First-principles data

compound	case	method	remark	E − E(AbC AcB) [meV per unit cell]	van der Waals gap (distance between facing atomic planes) [Å]	change in electrostatic potential from the bottom vacuum to the top vacuum [mV]
MgBr2 layer stacked antiparallel on SnSe2 in the stacking midway between AbC AcB and AbC BaC	stacking sequence read from the bottom up, capital letters denote anions, lattice-matched by strain	DFT-LDA	not checked against measurements	13.48	3.215	146.4